{"compound": "Be2Hg4Te5Se", "space_group": "Cm", "method": "MACE-MPA-0+D3(BJ) (machine-learned potential)", "transverse sound velocity vt of the polycrystalline aggregate [km/s]": 1.492, "Debye temperature ΘD from the average sound velocity [K]": 162.5}